Computed values

r2SCAN meta-GGA run on Ru2LaAs2 [P4/nmm, tetragonal] finished: number of 4s electrons per arsenic atom in filled states = 1.5, DOS-weighted average of E − E_F over occupied As 4s states = -11.81 eV, number of 4p electrons per arsenic atom in filled states = 3.4, DOS-weighted average of E − E_F over occupied As 4p states = -4.26 eV